First-principles data

Task: estimate the r²SCAN result for the (11-20) surface of CoAg (P3m1) (8.1 Å film).
Answer: magnetization M 0.97 μB per atom

Q: What does PBEsol give for the (10-11) surface of AlB2-type CrB2 (P6/mmm) (9.6 Å film)?
A: The magnetization M is 0.00 μB per atom.

Task: estimate the r2SCAN+rVV10 result for a two-dimensional structure of orthorhombic BrCr2ITe2 (Pmm2, #25) (2 layers).
Answer: magnetization M 1.02 μB per atom

Task: estimate the PBEsol result for tetragonal Cl5Cs2Ni (100) (I4mm, #107) (7.2 Å film).
Answer: magnetization M 0.12 μB per atom

Q: What does PBEsol give for monoclinic Bi2F8Fe (100) (C2/m, #12) (9.3 Å film)?
A: The magnetization M is 0.36 μB per atom.

Q: What does r²SCAN give for monoclinic Fe2NiSe4 (001) (C2/m, #12) (10.4 Å film) (remark: doubtful)?
A: The magnetization M is 0.65 μB per atom.

Task: estimate the optPBE-vdW result for tetragonal Fe2Ni3V (P4/mmm, #123).
Answer: magnetization M 1.03 μB per atom

Task: estimate the HSE06 result for the (001) surface of Ba2CoN2 (I4/mmm) (6.3 Å film).
Answer: magnetization M 0.20 μB per atom

Q: What does r²SCAN give for orthorhombic Fe4Ni5Pd (110) (Pmmm, #47) (4.1 Å film)?
A: The magnetization M is 1.62 μB per atom.

Q: What does rMS-RPBEl give for rhombohedral CeCsS2 (11-20) (R-3m, #166) (4.2 Å film)?
A: The magnetization M is 0.25 μB per atom.

Q: What does vdW-DF give for the (010) surface of NiWO4 (P2/c) (5.6 Å film) (remark: not the ground state)?
A: The magnetization M is 0.33 μB per atom.

Q: What does HSE06 give for Zr2CoS4 (Cm)?
A: The magnetization M is 0.15 μB per atom.